DFT results

According to r2SCAN+rVV10, ScZr3C3 (space group C2/m) (remark: the magnetic order is undecided) has a maximum local moment m_max of 0.07 μB, a volume magnetization μ_0M of 0.03 T and an absolute spin polarisation at the Fermi level of 9 %.

At the r2SCAN level, η-carbide-type Ti3Cr3O shows a maximum local moment m_max of 1.48 μB, a volume magnetization μ_0M of 0.00 T and an absolute spin polarisation at the Fermi level of 0.00 %.